Simulation summary

## C40 tantalum disilicide in P6222, hexagonal
PBEsol results
remark: doubtful: it includes the strain energy of another functional's geometry
formation enthalpy: -0.58 eV/atom
observed: formation enthalpy -119 kJ/mol (298 K)

## GeSi2N4 in P21/m, monoclinic
PET-OMat-S (machine-learned potential) results
formation enthalpy: -0.80 eV/atom

## Fe6CoPtPd2Ni2 in Cm
PET-OMat-S (machine-learned potential) results
formation enthalpy: -0.06 eV/atom

## Pb3ZrTiSnO9 in Pm, monoclinic
LDA results
remark: doubtful: it includes the strain energy of another functional's geometry
formation enthalpy: -2.37 eV/atom

## Ni2PtFe3 in C2/m, monoclinic
PET-OMat-S (machine-learned potential) results
formation enthalpy: -0.07 eV/atom

## InGaS3 in R32, rhombohedral
PBE results
formation enthalpy: -0.51 eV/atom

## Tl2ScAlF8 in I4/mmm, tetragonal
PBE results
remark: doubtful: it includes the strain energy of another functional's geometry
formation enthalpy: -3.07 eV/atom

## Cs2PbGeBr6 in I4/m, tetragonal
PBE results
formation enthalpy: -1.30 eV/atom

## ordered Cd0.25Zn0.75S0.75Te0.125Se0.125 in Pm, monoclinic
PBE results
remark: doubtful: it includes the strain energy of another functional's geometry
formation enthalpy: -0.66 eV/atom

## HfIr3Rh3As4 in Amm2, orthorhombic
r2SCAN results
remark: doubtful: it includes the strain energy of another functional's geometry
formation enthalpy: -0.43 eV/atom

## CoPtNi6Si8 in Pm
PBE results
remark: doubtful: it includes the strain energy of another functional's geometry
formation enthalpy: -0.51 eV/atom

## GeAsSe in Pnna, orthorhombic, nanosheet, layer number N = 1
PBE+D3(BJ) results
formation enthalpy: -0.05 eV/atom

## Pb6S3Se2Te in C2/m, monoclinic
LDA results
remark: doubtful: it includes the strain energy of another functional's geometry
formation enthalpy: -0.54 eV/atom

## 4H-silicon carbide
BLYP results
remark: doubtful: it includes the strain energy of another functional's geometry
formation enthalpy: -0.27 eV/atom
observed: formation enthalpy -66.6 kJ/mol (4H)

## BiInSb2Te6 in Cm, monoclinic
PBE+D3(BJ) results
formation enthalpy: -0.18 eV/atom

## NiCu5 in C2/m, monoclinic
r2SCAN results
remark: doubtful: it includes the strain energy of another functional's geometry
formation enthalpy: 0.02 eV/atom

## Co3ZnSi5 in P3m1, trigonal
SevenNet-0 (machine-learned potential) results
formation enthalpy: -0.37 eV/atom

## SrCaHfRuO6 in I-4
MACE-MPA-0 (machine-learned potential) results
formation enthalpy: -2.72 eV/atom

## ordered LiZnAs0.75P0.25 in P-43m, cubic
PBEsol results
formation enthalpy: -0.51 eV/atom

## GaAl3As2Sb2 in Pm
SevenNet-0 (machine-learned potential) results
formation enthalpy: -0.30 eV/atom

## NaGaSe2 in I4/mcm, tetragonal
PET-MAD-S 1.6 (machine-learned potential) results
formation enthalpy: -1.01 eV/atom

## ordered Cd0.5Zn0.5Se0.5Te0.5 in R3m, rhombohedral
PBE+D3 results
formation enthalpy: -0.45 eV/atom

## B1 cesium bromide
revPBE+D3(BJ) results
remark: doubtful: it includes the strain energy of another functional's geometry
formation enthalpy: -2.01 eV/atom
observed: CsBr (Pm-3m): formation enthalpy -395 kJ/mol (298 K)

## TiSSe in P3m1, trigonal
PBE+D3(BJ) results
formation enthalpy: -1.28 eV/atom